First-principles data

Formula, Space group, experiment, Theory, Result
Na-Au-Al compound NaAu2Al, P6_3/mmc, -, r2SCAN+rVV10, formation energy -0.31 eV/atom
Ba2InSbO6, Fm-3m, Ba2InSbO6 (tetragonal): density 7.33 g/cm³, DFT-r2SCAN, density 7.08 g/cm³; energy above competing phases -73 meV/atom; cohesive energy 5.02 eV/atom